Computed values

a-InGaZnO₄ (low density, 4.75 g/cc), O atom (bonded to 2 In and 1 Ga; 3.16 Å from the defect) at an O vacancy (charge +2; the missing O was bonded to 2 In and 1 Zn; nearest metals In at 2.5 Å, Zn at 2.6 Å, In at 2.7 Å, Ga at 3.3 Å and Ga at 3.6 Å) by r2SCAN meta-GGA (remark: not checked against measurements; a learned potential made the glass; the structure isn't a minimum in HSE06; includes a lasting rearrangement of the glass; without the cell's charged background, about 0.2 eV higher per unit of positive charge; with the core hole its sign may differ) → initial-state O 1s core-level binding energy shift relative to the O average in the defect-free film 0.01 eV, initial-state O 1s core-level binding energy shift relative to the same atom in the defect-free structure 0.19 eV
alpha-cristobalite SiO₂(101) with 4.9 surface Si-H sites/nm², reaction HfCl4 → HfCl3* + Cl* (opening one of the surface's Si-O bonds), in-plane cell area 1.63 nm² by optB88-vdW//r2SCAN+rVV10 (remark: not checked against measurements) → reaction energy with the products still adsorbed, referenced to the separated reactants 0.56 eV